- CdF₆Ni₂ (space group #136): r2SCAN+U theoretical band gap 4.27 eV
- V14MoRh (space group P4/mmm): DFT (r2SCAN) theoretical band gap 0.00 eV
- pyrochlore Cd₂Nb₂O₇: DFT (r2SCAN) theoretical band gap 2.57 eV
- Li2PtPoO6 (space group Pnn2): hybrid DFT (HSE06) theoretical band gap 1.64 eV
- Ac₂ErO₆Tb (space group #14): hybrid DFT (HSE06) (remark: 4f levels left out) theoretical band gap 5.78 eV
- K₂Sc₂Se₆U (space group #12): hybrid DFT (HSE06) theoretical band gap 2.35 eV
- CsNaPo (space group #129): hybrid DFT (HSE06) theoretical band gap 2.12 eV
- Cd₂K₂Se₄Sr (space group #12): hybrid DFT (HSE06) theoretical band gap 2.12 eV